| crystal | space group | system | functional | remark | result |
|---|---|---|---|---|---|
| ordered Hf0.5Zr0.5O2 | No. 7 | lanthanum–yttrium complex (La(Zr)–Y(Hf)), polar orthorhombic phase, Hf and Zr in alternate (001) planes, charge -1, spin 1/2, about C1 symmetry, nucleus: O with 1 Zr at 2.10 Å, 2 Hf at 2.12 to 2.28 Å and 1 La at 2.45 Å, 4.7 Å from the atom with the most spin | DD-PBE0 on HSE06 geometries | this charge is never the stable one | isotropic hyperfine parameter a for ¹⁷O -2.92 MHz; anisotropic part b of the ¹⁷O hyperfine interaction (A∥ = a_iso + 2b) -2.71 MHz; quadrupolar coupling constant χ of oxygen-17 -1.52 MHz; site spin magnetisation (Voronoi-cell integration) 0.015 electrons |
| rutile GeO2 | No. 136 | technetium dopant on a germanium site, charge +1, spin 1, about C2h symmetry, nucleus: Tc with 6 O at 1.91 to 1.94 Å, part of the defect and with the most spin | HSE06 | not checked against measurements; the ground state is unsure | eQV_zz/h for the technetium-99 nucleus 57.2 MHz; quadrupolar asymmetry parameter ηQ 0.50 |
| interstitial O in amorphous Ga-Zn oxide (Ga:Zn = 1:1) | - | mean over sites, Fermi level at the conduction band minimum, against ½O2 | HSE06 | a learned potential made the glass; not checked against measurements, and a related check on crystals missed | E_form, charge state 0 1.01 eV; E_form, charge state -2 -1.85 eV |
| SiH2(NH2)-H + HO2⁻ reaction in water oxidizing the Si-H bond (cluster model of hydrogen-rich nitride or polysilazane) | - | 3 further explicit waters, etchant at 1 mol/L, multistep oxidation | ωB97M-V/SMD//B3LYP-D4 | this method missed its lab check; no saddle was found, so a constrained structure stands in for it | electronic energy of transition state 1 (silicon–oxygen bond formation) referenced to the infinitely separated reactants -20.5 kJ/mol |
| LiNbO3-type LiO3Ta | - | iron dopant on a tantalum site | r2SCAN | - | number of unpaired electrons per defect of charge -3 4; on-site magnetic moment of Fe in the +5 charge state, integrated over the PAW sphere 1.76 μB; on-site magnetic moment of Fe in the +4 charge state, integrated over the PAW sphere 2.00 μB; on-site magnetic moment of Fe in the +2 charge state, integrated over the PAW sphere 2.27 μB; on-site magnetic moment of Fe in the +1 charge state, integrated over the PAW sphere 2.29 μB; on-site magnetic moment of Fe in the 0 charge state, integrated over the PAW sphere 2.43 μB |
| amorphous indium gallium oxide with an atomic In:Ga ratio of 1:2 | - | O atom (neighbours Ga at 1.81 Å (which has 4 O), Ga at 1.90 Å (5 O), In at 2.08 Å (5 O)), defect-free, quenched sample 8, 1 eV broadening, energy scale calibrated to ZnO's measured peak | r²SCAN with half a core hole | such values missed their lab check; a learned potential made the glass | O K-edge absorption onset at a cross section of 0.25 Mb 532.33 eV; centroid energy of the O K-edge absorption spectrum between 528 and 548 eV 539.35 eV; E_peak (O K-edge XAS, peak 1 of 3) 534.9 eV; O K-edge absorption peak energy (2nd of 3 peaks) 536.6 eV; energy position of peak 3 of 3 in the O K-edge absorption spectrum 541.3 eV |
| clean AlN(10-10) surface | - | ordered monolayer of the alcohol C8H18O (R-OH → RO* + H*, R = octyl, H* on a surface anion) | BEEF-vdW on rev-vdW-DF2 geometries | this kind of calculation missed its lab check | surface density that minimises the energy per adsorbed molecule (2.59, 3.24 and 4.32 compared) 3.24 molecules/nm² |
| gaseous Ta(SiMe3)F4 | - | name: tetrafluoro(trimethylsilyl)tantalum | G0W0@ωB97X-D3(BJ)//ωB97X-D3(BJ) | not checked against measurements | BE of occupied level 1 (levels counted from the highest, degeneracies grouped) 9.6 eV; BE of occupied level 2 (levels counted from the highest, degeneracies grouped) 11.4 eV; BE of occupied level 3 (levels counted from the highest, degeneracies grouped) 13.9 eV; BE of occupied level 4 (levels counted from the highest, degeneracies grouped) 14.2 eV; BE of occupied level 5 (levels counted from the highest, degeneracies grouped) 14.5 eV; BE of occupied level 6 (levels counted from the highest, degeneracies grouped) 14.5 eV |
| La-doped m-HfO2 (P21/c, 6.25% cation substitution, charge-compensating vacancies at 1.56% of O sites, dopants sequentially filling neighboring cation planes normal to the polar-phase b axis) | - | stress-free, Hf30La2O63 cell | HSE06 on r²SCAN+rVV10 geometries | not checked against measurements | calculated band gap Eg (counting any defect levels) 5.10 eV |
| aminated m-HfO2(001) carrying 3.8 μ2-NH2 and 3.8 μ2-OH per nm² | - | band of the O-H stretch of hydrogen-bonded OH bonded to two Hf (3 modes per cell) at the reacting site before the step N-H* + HfCl4 → N-HfCl3* + HCl, 1.1 nm² cell | PBEsol | not checked against measurements; rough, from few k-points | IR intensity per cell summed over both in-plane directions 7800 km/mol |
| gaseous AlH2(CF3) | - | name: dihydrido(trifluoromethyl)aluminium | binary-encounter-Bethe (BEB) theory on G0W0 levels//ωB97X-D3(BJ) | not checked against measurements | total cross section for ionization by electron impact at 12 eV 0.0152 Å²; total cross section for ionization by electron impact at 15 eV 0.525 Å²; total cross section for ionization by electron impact at 20 eV 2.07 Å²; total cross section for ionization by electron impact at 30 eV 4.84 Å²; total cross section for ionization by electron impact at 50 eV 7.43 Å²; total cross section for ionization by electron impact at 70 eV 8.32 Å² |
| a single W adatom on Mo(110) with Mn in a quarter of its top layer | - | - | PBEsol | not checked against measurements; the added element's arrangement is assumed | hopping barrier along the easiest diffusion direction 1.316 eV; adatom–substrate atom exchange barrier 1.356 eV |
| clean (110)-oriented GaAs surface | - | reaction GaCl3(g) → GaCl2* + Cl* (dissociative adsorption; GaCl2 goes to the Ga atom and Cl to the As atom) at two top atoms that face each other across a trough (bare Ga and bare As), 1.35 nm² cell | HSE06-D3(BJ)//r²SCAN+rVV10 | r2SCAN+rVV10 missed its lab check on barriers; a higher saddle may lie on the way | forward reaction barrier from the adsorbed state 2.62 eV; saddle-point energy relative to the separated reactants 0.13 eV; reverse activation energy 0.95 eV |
| amorphous oxide with a metal composition of In:Ga:Zn = 4:1:1 | - | O atom (neighbours Ga at 1.88 Å (which has 4 O), Zn at 1.93 Å (4 O), Zn at 2.00 Å (4 O), In at 2.39 Å (6 O)), defect-free, quenched sample 7, 1 eV broadening, energy scale calibrated to ZnO's measured peak | r²SCAN with a full core hole | such values missed their lab check; a learned potential made the glass | O K-edge absorption onset at a cross section of 0.25 Mb 532.46 eV; centroid energy of the O K-edge absorption spectrum between 528 and 548 eV 538.56 eV; E_peak (O K-edge XAS, peak 1 of 3) 534.6 eV; O K-edge absorption peak energy (2nd of 3 peaks) 537.0 eV; energy position of peak 3 of 3 in the O K-edge absorption spectrum 544.9 eV |
| O vacancy in the near-interface region of amorphous Al2O3 on a single MoS2 layer | - | 3.7 Å into the amorphous Al2O3 from interface 1, at a site bonded to 3 Al | TASK | one site in one model; includes a wider rearrangement of the stack; the defect moves or rebonds away from this site; not converged with the cell's size; a lower structure may be missing; the same calculation in HSE06 missed its lab check | effective correlation energy U for defect charge q = +1 -2.32 eV |
| Sb on Cu's site in amorphous Cu50Zr50 | - | mean over sites | r2SCAN | not checked against measurements; a learned potential made the glass | energy of substitution with Sb and Cu chemical potentials taken from the bulk elements -0.86 eV |
| antiferrodistortive O3SrTi | - | chromium dopant on a titanium site, net spin 0 μB at charge +2 and 1 μB at charge +1 | r²SCAN + one-dimensional multiphonon theory with HSE06 coupling | the same atoms are lower as another defect; depends on the cell's size; may include a distortion of the host itself; other routes probably dominate; such values missed their lab check badly, and real capture can be far faster | hole capture cross section by direct multiphonon emission at 300 K for the defect in charge state +1 9.5e-18 cm² |
| interstitial hydrogen near the interface between SiO2 and Si(001) | - | 0.5 Å into the Si from interface 1, bonded to 1 O at charge +1, bonded to 1 Si at charge -1, Fermi level at the VBM of Si, against H2 molecules | HISS | one site in one model; not checked against measurements | E_form(q = 0) 1.35 eV |
| hexagonal La2O3 | - | fluorine–zirconium complex (F(O)–Zr(La)), charge +1, spin 1/2, on the O site with 6 La at a mean 2.73 Å, about C1 symmetry, nucleus: Zr with 5 O at 2.06 to 2.16 Å, part of the defect and with the most spin | DD-PBE0 on HSE06 geometries | not checked against measurements | CQ(⁹¹Zr) -68.8 MHz |
| diamond-cubic Ge | Fd-3m | P on Ge's site next to a vacancy of Ge, at the measured lattice, charge 0, spin 1/2, about Cs symmetry, nucleus: Ge with 4 Ge at 2.45 to 2.46 Å, 4.16 Å from the atom with the most spin | DD-PBE0 on HSE06 geometries | probably depends on the cell's size; sensitive to the k-mesh | site spin magnetisation (Voronoi-cell integration) 0.032 electrons |
| hydroxylated wurtzite ZnO(0001) with a bridging OH density of 5.6 × 10¹⁴ cm⁻² | - | surface O atom (bonded to Zn, and to Sn of the adsorbate; 0.7 Å above the adsorbate-free surface's top heavy atom) beside the adsorbed product of the step O-H* + Sn(tBu)(NMe2)3 → O-Sn(tBu)(NMe2)2* + HNMe2, coverage 0.92 per nm² | HSE06 ΔSCF on r²SCAN+rVV10 geometries | its lab check passed, but had no case like this; the slab has an unscreened polarization field; the slab's own field lowers the top's lines by roughly 0.2 eV against the substrate's; the product may have lower forms | O 1s core-level binding energy (CLBE, from the surface's pre-adsorption vacuum level, aligned to one measured peak) 531.91 eV; O 1s chemical shift referenced to the substrate's own O 1s line -1.21 eV |
| transition structure for formation of SnH3Cl and AlH2Cl via gas-phase ligand exchange of SnH2Cl2 with AlH3 | - | singlet path | ωB97X-D3(BJ) | - | d(Al–Cl) of the forming bond 2.23 angstrom; Mayer bond order of the forming Al-Cl bond 0.75 |
| O_i in amorphous InGaZnO4 generated with a cooling rate of 270 K/ps | - | at a site where it rests at charge 0 as a peroxide ion, with O bonded to Zn at 2.00 Å, In at 2.09 Å, and O bonded to In at 2.12 Å, Zn at 2.27 Å, Zn at 2.32 Å | HSE06 (relaxed in HSE06) | a learned potential made the glass; not checked against measurements, and a related check on crystals missed; the RPA puts such levels lower in energy; one site in one model; includes a lasting rearrangement of the glass | (2-/0) transition level below the conduction band 1.31 eV |
| amorphous HfSiO4 | - | reaction Si-O + H2S → Si-SH + H-O of one molecule with one Si-O bond, lowest found in a search over such bonds | r²SCAN+rVV10 | this method missed its lab check on reaction energies; a learned potential made the glass; the search is unsure in glasses with a metal; the attacked bond doesn't fully break | reaction energy ΔE referenced to the isolated molecule and the bare glass, negative if favorable -0.25 eV |